Relaxed structures from a DFT study of an ordered monolayer of the alkene C14H28 (Ge-H* + R-CH=CH2 → Ge-CH2CH2R*, R = dodecyl) on Ge(111), with one H on each top Ge atom

They can include metastable forms, forms that only their symmetry keeps from distorting, and reference structures, such as a clean host or a free molecule. Many lattices were held, and may come from another functional. Learned potentials proposed many of the starting structures, and made any amorphous part.

A slab (28 C, 18 Ge and 62 H atoms), relaxed in rev-vdW-DF2 with the first 9 atoms held:
108
Lattice="1.9999 10.3921 0 -3.9999 0 0 0 0 48" pbc="T T F"
H 0 0 1
H -2 3.464 1
H 0 6.928 1
Ge 0 0 2.541
Ge -2 3.464 2.541
Ge 0 6.928 2.541
Ge 0 2.309 3.358
Ge -2 5.773 3.358
Ge 0 9.237 3.358
Ge 0.001 2.293 5.825
Ge -2.009 5.761 5.814
Ge 0.005 9.223 5.816
Ge -1.998 1.134 6.67
Ge -0.011 4.608 6.654
Ge -1.994 8.067 6.65
Ge -1.998 1.104 9.14
Ge -0.019 4.605 9.114
Ge -1.999 8.047 9.106
Ge -2.023 3.434 9.887
Ge 0.003 6.903 9.951
Ge -1.993 10.343 9.972
H -2.06 3.47 11.449
C 0.112 6.99 11.957
C -1.988 10.248 11.98
H 1.174 7.174 12.188
H -0.437 7.903 12.238
H 1.369 9.393 12.249
H -1.426 1.454 12.259
H -0.96 9.987 12.289
H 0.113 4.867 12.416
H 0.244 1.95 12.513
H -1.473 5.62 12.514
C -0.465 1.119 12.69
C -0.405 5.787 12.743
C -0.659 0.921 14.197
H -1.931 2.664 14.346
C -0.236 5.939 14.266
H -1.426 0.137 14.361
H -1.708 7.534 14.422
H 0.827 5.793 14.538
H -0.037 8.091 14.548
H -3.727 0.533 14.651
H -0.252 2.945 14.817
H -0.789 5.118 14.757
C -0.72 7.272 14.848
C -1.08 2.214 14.896
H -2.331 1.354 16.44
C -1.467 2.043 16.365
H -2.592 3.89 16.449
C -0.827 7.238 16.373
H -2.236 8.873 16.523
H -1.535 6.44 16.667
H -0.549 9.355 16.739
H 0.151 6.945 16.805
H -0.64 1.553 16.914
C -1.812 3.371 17.042
H -0.924 4.032 17.016
C -1.28 8.561 16.988
H -3.199 2.601 18.517
C -2.29 3.232 18.487
C -1.455 8.485 18.505
H 0.661 5.126 18.55
H -2.182 7.686 18.748
H 1.132 10.117 18.661
H -3.185 0.203 18.914
H -0.499 8.173 18.97
H -1.525 2.692 19.079
H -1.67 5.203 19.128
C -1.92 9.797 19.137
C -2.584 4.578 19.15
H -0.001 3.847 20.615
C -3.076 4.455 20.592
C -2.123 9.702 20.65
H -0.088 6.368 20.673
H -1.543 0.935 20.802
H 1.147 8.898 20.87
H 0.136 1.417 21.073
H -1.174 9.386 21.127
H -2.329 3.891 21.186
H -2.413 6.411 21.238
C -0.599 0.615 21.285
C 0.662 5.803 21.263
H -0.751 5.07 22.729
C 0.178 5.673 22.707
C -0.816 0.512 22.795
H -0.82 7.591 22.808
H -2.221 2.151 22.944
H 0.446 10.106 23.005
H -0.541 2.614 23.234
H -3.873 0.187 23.277
H 0.925 5.099 23.29
C -1.286 1.819 23.435
C -0.073 7.016 23.392
H 0.855 7.619 23.371
H -1.482 6.272 24.849
C -0.559 6.879 24.835
C -1.52 1.712 24.943
H -1.569 8.809 24.95
H -2.273 0.926 25.136
H -2.912 3.383 25.104
H -0.591 1.369 25.433
H -1.221 3.818 25.432
H 0.188 6.308 25.419
C -0.819 8.226 25.51
C -1.977 3.029 25.57
H 0.102 8.83 25.558
H -1.192 8.101 26.539
H -2.16 2.925 26.651

A slab (28 C, 18 Ge and 62 H atoms), relaxed in rev-vdW-DF2 with the first 9 atoms held:
108
Lattice="1.9999 10.3921 0 -3.9999 0 0 0 0 48" pbc="T T F"
H 0 0 1
H -2 3.464 1
H 0 6.928 1
Ge 0 0 2.541
Ge -2 3.464 2.541
Ge 0 6.928 2.541
Ge 0 2.309 3.358
Ge -2 5.773 3.358
Ge 0 9.237 3.358
Ge -0.005 2.296 5.815
Ge -1.999 5.762 5.815
Ge -0.003 9.221 5.825
Ge 0.001 4.605 6.646
Ge -2.007 1.142 6.656
Ge -2.004 8.064 6.673
Ge -2.009 1.139 9.118
Ge -0.012 4.585 9.099
Ge -2.026 8.035 9.144
Ge -2.01 3.441 9.939
Ge 1.989 10.363 9.898
Ge -0.026 6.88 9.969
H -0.023 0.002 11.461
C -1.899 3.542 11.941
C 0.078 6.788 11.971
H -0.835 3.722 12.17
H -2.44 4.463 12.212
H 1.098 6.417 12.181
H -0.622 6.006 12.313
H 0.472 8.899 12.288
H -1.953 1.42 12.406
H -3.508 2.228 12.557
H -1.198 8.43 12.609
C -2.428 2.359 12.747
C -0.15 8.095 12.725
C 0.192 7.964 14.213
C -2.183 2.514 14.258
H 1.207 7.532 14.313
H -1.917 4.667 14.392
H 0.812 10.015 14.439
H -1.115 2.31 14.471
H 0.412 4.142 14.633
H -0.493 7.235 14.693
H -2.747 1.727 14.792
C -2.536 3.877 14.86
H -0.876 9.729 14.874
C 0.141 9.298 14.954
C -2.301 3.904 16.37
C 0.545 9.2 16.425
H -1.759 5.993 16.489
H 1.535 8.709 16.499
H -0.699 0.826 16.573
H -1.284 3.518 16.578
H -2.993 3.196 16.868
H 0.54 5.68 16.854
C -2.436 5.286 17.009
H -0.16 8.534 16.961
C -1.398 0.166 17.125
H -2.387 0.658 17.059
C -2.1 5.268 18.499
C -0.966 0.089 18.588
H -1.113 4.783 18.637
H -1.35 7.291 18.618
H -0.118 2.076 18.694
H -1.994 9.956 18.659
H -2.826 4.621 19.031
H 0.945 7.137 19.059
H -1.815 1.996 19.177
C -2.068 6.645 19.161
H 0.313 9.858 19.154
C -0.849 1.46 19.256
C -1.671 6.574 20.635
C -0.425 1.385 20.722
H -0.722 6.009 20.725
H -0.755 8.53 20.749
H -3.481 0.81 20.801
H 0.533 3.321 20.828
H -2.427 5.981 21.188
H 1.548 8.505 21.243
H -1.178 0.803 21.29
H -1.172 3.338 21.295
C -1.505 7.935 21.309
C -0.238 2.751 21.383
H -0.143 7.222 22.827
C -1.072 7.823 22.77
H -2.924 2.02 22.936
C 0.169 2.65 22.853
H -0.08 9.741 22.889
H -2.762 4.526 22.974
H -1.836 7.251 23.333
H -0.623 2.113 23.411
H -0.466 4.641 23.427
H -1.769 9.773 23.407
C 0.431 3.999 23.521
C -0.843 9.169 23.455
H 0.521 8.413 24.948
C -0.391 9.036 24.91
H -1.343 0.552 25.034
C -3.179 3.876 24.995
H -2.302 3.208 25.08
H -2.027 5.722 25.134
H 0.004 3.375 25.547
H -1.16 8.483 25.482
H -3.028 0.617 25.597
C -2.864 5.222 25.648
H 0.268 5.899 25.604
C -0.121 10.383 25.58
H 0.223 10.26 26.619
H -2.584 5.104 26.706

A slab (28 C, 18 Ge and 62 H atoms), relaxed in rev-vdW-DF2 with the first 9 atoms held:
108
Lattice="1.9999 10.3921 0 -3.9999 0 0 0 0 48" pbc="T T F"
H 0 0 1
H -2 3.464 1
H 0 6.928 1
Ge 0 0 2.541
Ge -2 3.464 2.541
Ge 0 6.928 2.541
Ge 0 2.309 3.358
Ge -2 5.773 3.358
Ge 0 9.237 3.358
Ge -0.014 2.3 5.815
Ge -1.994 5.771 5.822
Ge -0.007 9.228 5.818
Ge -2.018 1.143 6.65
Ge 0.007 4.608 6.651
Ge -2.008 8.082 6.671
Ge -2.031 1.142 9.106
Ge -0.002 4.594 9.109
Ge -2.012 8.096 9.141
Ge -1.996 3.448 9.933
Ge -0.01 6.906 9.895
Ge -0.04 0.015 9.972
H -0.004 6.868 11.457
C -1.824 3.341 11.925
C -0.13 0.068 11.985
H -0.758 3.118 12.107
H -2.384 2.447 12.242
H -1.186 0.238 12.256
H -3.578 0.97 12.298
H -1.827 5.485 12.303
H -0.59 8.956 12.279
H -2.23 8.352 12.48
H 0.631 4.69 12.595
C -2.278 4.564 12.717
C -1.58 9.224 12.691
C -1.931 4.476 14.214
C -1.442 9.402 14.206
H -1.552 2.347 14.386
H -0.864 4.734 14.355
H -0.017 7.786 14.4
H -0.742 10.236 14.413
H 1.584 9.708 14.637
H -3.228 2.796 14.728
H -1.689 7.321 14.714
H -2.502 5.251 14.76
C -2.178 3.118 14.876
C -0.951 8.126 14.891
C -1.84 3.147 16.366
C -0.707 8.269 16.392
H -1.013 1.156 16.47
H -0.865 3.658 16.498
H 0.61 6.559 16.523
H 0.067 9.041 16.568
H -2.722 1.239 16.921
H -2.58 3.771 16.904
H -1.076 6.2 16.911
H -1.627 8.644 16.883
C -1.755 1.77 17.02
C -0.279 6.957 17.051
C -1.355 1.854 18.493
C 0.043 7.084 18.54
H -0.455 2.493 18.584
H -2.725 5.309 18.629
H 1.744 10.386 18.587
H 0.866 7.811 18.677
C -1.068 0.502 19.145
H -2.153 2.373 19.06
H -0.412 5.038 19.086
H -0.831 7.512 19.071
H 0.044 10.239 19.053
C 0.428 5.754 19.189
C -0.675 0.629 20.616
H 0.168 1.343 20.707
H -2.026 4.053 20.734
C 0.815 5.878 20.662
H -1.426 9.256 20.72
H -2.324 6.568 20.755
H -1.515 1.08 21.179
H -0.015 6.353 21.222
H 0.886 8.972 21.163
H 0.295 3.861 21.255
C -2.833 4.541 21.315
C 1.717 9.696 21.269
C -1.919 9.841 22.746
C -2.391 4.677 22.773
H -1.501 5.333 22.824
H -3.115 0.203 22.853
H -1.29 2.816 22.864
H -0.6 8.129 22.859
H 0.817 5.197 23.348
H -2.277 7.775 23.286
H 1.21 10.249 23.295
H -2.967 2.688 23.409
C -2.073 3.342 23.445
C -1.477 8.533 23.402
C -1.609 3.488 24.895
H -0.714 4.136 24.923
C -1.129 8.681 24.883
H -0.515 1.605 25.009
H 0.212 6.965 25.012
H -0.335 9.443 24.993
H -2.007 9.078 25.426
H -2.386 4.021 25.475
H -1.468 6.605 25.466
C -0.677 7.37 25.525
H -2.189 1.505 25.599
C -1.296 2.15 25.564
H -0.94 2.286 26.598
H -0.418 7.503 26.587

A slab (18 Ge and 6 H atoms), relaxed in rev-vdW-DF2 with the first 9 atoms held:
24
Lattice="1.9999 10.3921 0 -3.9999 0 0 0 0 48" pbc="T T F"
H 0 0 1
H -2 3.464 1
H 0 6.928 1
Ge 0 0 2.541
Ge -2 3.464 2.541
Ge 0 6.928 2.541
Ge 0 2.309 3.358
Ge -2 5.773 3.358
Ge 0 9.237 3.358
Ge -0.006 2.302 5.82
Ge -2.006 5.765 5.817
Ge -0.005 9.231 5.818
Ge -2.005 1.147 6.66
Ge -0.007 4.612 6.658
Ge -2.005 8.074 6.658
Ge -2.006 1.149 9.123
Ge -0.005 4.608 9.119
Ge -2.009 8.072 9.12
Ge -2.006 3.458 9.926
Ge -0.009 6.917 9.922
Ge 1.993 10.382 9.921
H -2.007 3.464 11.486
H -0.012 6.905 11.481
H 1.988 10.37 11.481

A slab (14 C, 12 Ge and 32 H atoms), relaxed in rev-vdW-DF2 with the first 6 atoms held:
58
Lattice="0 6.9281 0 -3.9999 0 0 0 0 48" pbc="T T F"
H 0 0 1
H -2 3.464 1
Ge 0 0 2.541
Ge -2 3.464 2.541
Ge 0 2.309 3.358
Ge -2 5.773 3.358
Ge -0.006 2.311 5.809
Ge -1.999 5.755 5.821
Ge -2.008 1.142 6.619
Ge -3.998 4.605 6.69
Ge -2.011 1.139 9.062
Ge -3.995 4.575 9.167
Ge -0.015 6.923 9.871
Ge -1.992 3.393 9.981
H -0.04 0.127 11.428
C -1.989 3.344 11.992
H -1.781 5.497 12.049
H -3.438 4.926 12.166
H -2.676 2.542 12.322
H -0.971 3.063 12.318
C -2.411 4.713 12.516
H -3.767 6.571 13.823
H -2.077 0.135 13.897
C -2.387 4.928 14.032
C -2.813 6.365 14.348
H -1.375 4.726 14.435
H -3.071 4.21 14.524
H -0.325 1.425 15.392
H -2.639 1.901 15.619
C -2.994 6.706 15.825
C -3.428 1.233 16.016
H -3.751 6.031 16.269
H -2.053 6.52 16.379
H -1 3.294 16.941
H -3.322 3.729 17.288
C -3.739 1.614 17.462
C -0.153 3.077 17.622
H -0.545 0.96 17.849
H -2.853 1.411 18.096
H -1.766 5.16 18.533
H -0.082 5.555 18.905
C -0.545 3.447 19.052
C -0.931 4.917 19.221
H -1.386 2.806 19.378
H -3.705 3.211 19.734
H -2.543 0.069 20.134
H -0.858 0.46 20.497
C -1.333 5.281 20.651
C -1.707 6.754 20.819
H -2.187 4.649 20.963
H -0.503 5.03 21.341
H -3.328 1.925 21.717
H -1.646 2.332 22.12
C -2.107 0.201 22.247
C -2.489 1.674 22.387
H -2.955 6.494 22.564
H -1.274 6.892 22.936
H -2.797 1.923 23.416

A slab (14 C, 12 Ge and 32 H atoms), relaxed in rev-vdW-DF2 with the first 6 atoms held:
58
Lattice="0 6.9281 0 -3.9999 0 0 0 0 48" pbc="T T F"
H 0 0 1
H -2 3.464 1
Ge 0 0 2.541
Ge -2 3.464 2.541
Ge 0 2.309 3.358
Ge -2 5.773 3.358
Ge -0.002 2.313 5.819
Ge -2.002 5.761 5.814
Ge -2.001 1.139 6.633
Ge -0.002 4.618 6.679
Ge -2.013 1.124 9.08
Ge -0.007 4.637 9.152
Ge -2.008 3.419 9.888
Ge -0.011 0.03 9.98
H -2.017 3.31 11.449
C -3.939 0.044 11.998
H -3.788 4.825 11.986
H -2.901 0.303 12.271
H -0.585 0.861 12.367
H -1.4 5.412 12.359
C -0.329 5.605 12.554
H -3.5 3.309 13.626
C -0.032 5.353 14.036
H -1.171 3.508 14.152
C -0.138 3.857 14.35
H -3.008 5.704 14.272
H -0.714 5.941 14.68
H -2.888 1.55 15.194
H -0.58 1.469 15.693
C -3.72 3.46 15.763
C -3.609 1.944 15.938
H -2.743 3.923 16
H -0.437 3.87 16.501
H -2.115 6.65 16.784
H -3.814 6.388 17.187
C -3.172 1.526 17.341
C -2.913 0.026 17.49
H -2.253 2.08 17.616
H -3.942 1.838 18.073
H -1.321 4.829 18.403
H -3.016 4.459 18.732
C -2.515 6.559 18.912
C -2.167 5.08 19.074
H -1.652 0.247 19.233
H -3.341 6.817 19.604
H -0.542 3.014 20.016
H -2.231 2.585 20.303
C -1.803 4.698 20.51
C -1.41 3.23 20.67
H -0.971 5.339 20.859
H -2.659 4.925 21.176
H -3.754 1.177 21.591
H -1.426 0.694 21.948
C -1.062 2.842 22.108
C -0.619 1.385 22.243
H -0.262 3.51 22.477
H -1.936 3.028 22.759
H -0.326 1.138 23.276

A slab (14 C, 12 Ge and 32 H atoms), relaxed in rev-vdW-DF2 with the first 6 atoms held:
58
Lattice="0 6.9281 0 -3.9999 0 0 0 0 48" pbc="T T F"
H 0 0 1
H -2 3.464 1
Ge 0 0 2.541
Ge -2 3.464 2.541
Ge 0 2.309 3.358
Ge -2 5.773 3.358
Ge 0 2.308 5.812
Ge -1.999 5.756 5.816
Ge -2 1.138 6.628
Ge -3.999 4.608 6.679
Ge -2.001 1.179 9.072
Ge -0.01 4.623 9.151
Ge -0.004 0.024 9.898
Ge -2.01 3.459 9.955
H -0.014 0.05 11.466
C -2.026 3.113 11.923
H -2.651 2.208 12.017
H -0.998 2.804 12.179
H -3.56 4.494 12.556
H -1.929 5.131 12.74
C -2.534 4.212 12.855
H -0.013 2.221 14.005
H -2.361 1.631 14.161
C -2.544 3.786 14.341
C -3.075 2.368 14.575
H -1.522 3.86 14.756
H -3.157 4.51 14.911
H -0.634 0.352 15.54
H -2.953 6.827 15.842
C -3.341 2.016 16.037
C -3.769 0.556 16.203
H -0.123 2.684 16.446
H -2.432 2.205 16.64
H -1.278 5.345 17.076
H -3.599 5.005 17.512
C -0.133 0.17 17.636
C -0.478 5.616 17.794
H -0.986 0.787 17.978
H -3.291 0.421 18.31
H -1.977 3.439 18.663
H -0.302 3.173 19.158
C -0.92 5.247 19.211
C -1.211 3.758 19.398
H -1.819 5.834 19.478
H -0.134 5.556 19.927
H -2.689 1.567 20.264
H -1.017 1.345 20.788
C -1.685 3.404 20.808
C -1.943 1.911 21.008
H -2.609 3.97 21.037
H -0.933 3.748 21.545
H -3.423 6.616 21.881
C -2.435 1.56 22.412
H -1.752 6.414 22.45
C -2.678 0.063 22.604
H -3.367 2.118 22.618
H -1.699 1.915 23.156
H -3.052 6.764 23.615

A slab (12 Ge and 4 H atoms), relaxed in rev-vdW-DF2 with the first 6 atoms held:
16
Lattice="0 6.9281 0 -3.9999 0 0 0 0 48" pbc="T T F"
H 0 0 1
H -2 3.464 1
Ge 0 0 2.541
Ge -2 3.464 2.541
Ge 0 2.309 3.358
Ge -2 5.773 3.358
Ge -0.003 2.305 5.819
Ge -1.997 5.767 5.818
Ge -2.003 1.144 6.66
Ge -3.997 4.61 6.665
Ge -2.002 1.145 9.121
Ge -3.994 4.608 9.129
Ge -1.994 3.447 9.933
Ge -0.002 6.917 9.929
H -1.995 3.434 11.492
H -0.001 6.914 11.488
